otherwise hydrogen-saturated 2×1 silicon (001) surface, band of the symmetric Si-Cl stretch of Cl bonded to Si (mixed with the symmetric Ge-Si stretch of Si bonded to two Cl and two Ge; one mode per cell) at the reacting site after the step SiCl2(g) → SiCl2* (at the two atoms of one dimer (bare Ge and bare Ge)), cell area 2.4 nm² by r2SCAN+rVV10 (remark: the product may have lower forms) => band position (harmonic approximation) 557 cm⁻¹
amorphous SiO2 with 4.1 OH/nm², band of the C-H stretch of CH3 bonded to N (one mode per cell) at the reacting site after the step O-H* + SiMe3(NMe2) → O-SiMe2(NMe2)* + CH4, cell area 1.5 nm² by DFT-PBEsol (remark: such values missed their lab check in r2SCAN+rVV10; one small patch, and a learned potential made the glass; the product may have lower forms) => band position (harmonic approximation) 3004 cm⁻¹